* non-crystalline InGaZnO4, Zn atom (neighbours O at 1.98, 1.99, 1.99 and 2.05 Å; nearest metal Zn at 3.00 Å; 2.2 Å from the defect) at an O vacancy (charge +2; the missing O was bonded to 1 In, 1 Ga and 2 Zn; nearest metals Ga at 2.0 Å, Zn at 2.1 Å, Zn at 2.2 Å, In at 2.4 Å and Ga at 3.5 Å): r²SCAN ΔSCF (remark: not checked against measurements; a learned potential made the glass; without the cell's charged background, about 0.2 eV higher per unit of positive charge) core-level Zn 2p binding-energy shift (relative to its element's mean in the defect-free film) 0.75 eV